compound  system  functional  remark  result
α-cristobalite SiO2(101) with 4.9 single silanols per nm²  reaction O-SiH2(NHtBu)* + NH2 → O-SiH(NHtBu)* + NH3 (hydrogen abstraction by a radical; following O-H* + SiH2(NHtBu)2 → O-SiH2(NHtBu)* + tBuNH2; the grafted Si is bonded to one O of the surface), 1.63 nm² cell  transition-state theory on rev-vdW-DF2//r²SCAN+rVV10  not checked against measurements; depends by tenths of an eV on whether the radical is hydrogen-bonded; depends on whether the radical takes a hydrogen bond  log10(k_f/s⁻¹) at 100 °C starting from the adsorbed pre-reaction complex 10.7; log10(k_f/s⁻¹) at 200 °C starting from the adsorbed pre-reaction complex 11.3; log10(k_f/s⁻¹) at 300 °C starting from the adsorbed pre-reaction complex 11.6; log10(k_f/s⁻¹) at 400 °C starting from the adsorbed pre-reaction complex 11.9
otherwise uncovered Si₀.₅Ge₀.₅(001)-2×1, commensurate with the silicon lattice at −2.0% strain  reaction SiH2Cl* → SiH2* + Cl* (decomposition of an adsorbed fragment; the group's Cl moves to a surface Si atom that is three or more bonds from its site, and its Si atom bonds to a surface Si atom that is two bonds from its site) at the two atoms of one dimer (Si-SiH2Cl and Si-Cl), 2.36 nm² supercell  transition-state theory on r²SCAN+rVV10  this method missed its lab check on barriers; a state with two lone dangling bonds may have a lower, spin-polarized form; one random arrangement of the alloy; the reference surface relaxed to a lower form  common logarithm of the reaction rate constant over the barrier (s⁻¹) at T = 400 °C 7.5; common logarithm of the reaction rate constant over the barrier (s⁻¹) at T = 600 °C 8.5; common logarithm of the reaction rate constant over the barrier (s⁻¹) at T = 800 °C 9.2; common logarithm of the reaction rate constant over the barrier (s⁻¹) at T = 1000 °C 9.6